Simulation summary

crystal & case & functional & remark & NQCC C_Q for Ga-71 [MHz] \\
\hline
amorphous oxide of Ga and Zn in the atomic ratio 1:1 & Ga atom (bonded to 4 O; 2.90 Å from the defect) at interstitial H (charge +1; as a hydroxyl; nearest metals Ga at 2.4 Å, Ga at 2.4 Å, Ga at 2.9 Å, Ga at 3.1 Å and Ga at 3.7 Å) & HSE06 on r²SCAN geometries & such values missed their lab check; a learned potential made the glass & -18.0 \\